First-principles data

Within PBEsol on rescaled r2SCAN geometries, the substitutional Cl-Cl pair on Mo sites in Mo (molybdenum) (space group Im-3m, No. 229) (108-atom host supercell) (remark: not checked against measurements; the two sharing one site, which wasn't tried, may be lower; only an order of magnitude, with no vibrational entropy) is found to have a log₁₀ K_pair at 100 °C (dilute-limit equilibrium ratio of pair concentration to the product of isolated-solute concentrations, all per host atom) of 10.7 and a log₁₀ K_pair at 400 °C (dilute-limit equilibrium ratio of pair concentration to the product of isolated-solute concentrations, all per host atom) of 6.0.
The As_Si–O_Ni pair with O off-center in NiSi (nickel monosilicide) (space group Pnma, No. 62) (structure type: MnP, supercell size: 96 sites) was studied in r2SCAN (remark: not checked against measurements; may include binding to the vacancy beside O; only an order of magnitude, with no vibrational entropy), where its log₁₀ K_pair at 100 °C (dilute-limit equilibrium ratio of pair concentration to the product of isolated-solute concentrations, all per host atom) equals 7.5 and its log₁₀ K_pair at 400 °C (dilute-limit equilibrium ratio of pair concentration to the product of isolated-solute concentrations, all per host atom) equals 4.3.